{"formula": "low-density amorphous InGaZnO4 (5.24 g/cm³)", "case": "O atom (bonded to 1 In, 2 Ga and 1 Zn; 3.37 Å from the defect) at an O vacancy holding one H (charge +1; as H on metal; the missing O was bonded to 2 In and 2 Zn; nearest metals Zn at 1.7 Å, In at 2.3 Å, Zn at 2.4 Å, In at 2.8 Å and Zn at 4.3 Å)", "xc": "HSE06 on r2SCAN geometries", "remark": "such values missed their lab check; a learned potential made the glass; includes a lasting rearrangement of the glass", "oxygen-17 quadrupolar coupling C_Q [MHz]": -0.88}